DFT results

At the DFT (LDA) level, P substituting for Zn in ZnN6 in C2 (12.5% P) (remark: doubtful) shows a calculated maximum bandgap in the neighbourhood of the Fermi energy of 1.319 eV.